* In₄AuTi₅ (P4/mmm, #123), neutral interstitial H, 40-atom supercell, referenced to the pure elements: r2SCAN formation energy 0.08 eV
* TiNbWN3 (P-6), neutral O interstitial, 36-atom cell, from the pure elements: HSE06 (remark: doubtful: it includes the strain energy of another functional's geometry) formation energy 4.38 eV